First-principles data

When Al<sub>2</sub>In<sub>2</sub>N<sub>3</sub>P (Pmm2) is calculated with DFT-r2SCAN, the distance from N to its farthest first-shell neighbor is 2.192 Å.
When 3R-gallium selenide (biaxially strained by +1.5% in the (0001) plane) is calculated with PBE+D3(BJ) (remark: without LO-TO splitting), the ω<sub>max</sub>(Γ) is 303 1/cm. In the lab, unstrained GaSe (γ, R3m) shows a highest zone-centre phonon of 307.4 cm⁻¹ (single crystal, 298 K, A1 mode, Raman scattering).
When Ni<sub>4</sub>Pt<sub>2</sub>Fe (R-3m) (biaxially strained by -2.4% in the (0001) plane) is calculated with DFT-PBE, the magnetic moment per atom is 0.84 Bohr magnetons per atom.
We ran DFT-PBEsol on GaAl7N8 (P3m1) and found that its hole effective mass (harmonic mean over directions) is 0.792 m0.